amorphous oxide of Ga and Zn in the atomic ratio 1:2, O atom (bonded to 1 Ga and 2 Zn; 3.66 Å from the defect) at an O vacancy (charge 0; the missing O was bonded to 1 Ga and 3 Zn; nearest metals Zn at 1.5 Å, Ga at 1.7 Å, Zn at 2.2 Å, Zn at 2.2 Å and Zn at 3.3 Å)
functional: LAK on r²SCAN geometries
remark: such values missed their lab check; a learned potential made the glass
¹⁷O NMR quadrupolar coupling parameter C_Q: 4.51 MHz

hydroxylated hexagonal La2O3(0001) (10.0 OH/nm²), O atom (in C4H13HfN2O; bonded to H and Hf; accepting an H bond from O) of the adsorbed product of the step O-Hf(NMe2)3* + H2O → O-Hf(NMe2)2(OH)* + HNMe2 (earlier: Hf(NMe2)4 binds at O-H and loses NMe2 as HNMe2), coverage 0.83 per nm²
functional: r²SCAN ΔSCF on r²SCAN+rVV10 geometries
remark: not checked against measurements; one of several forms of this termination; the surface is metastable, as it has a lower form; the product may have lower forms
O 1s initial-state shift vs. O bound to 2 H in H2O(g): -2.58 eV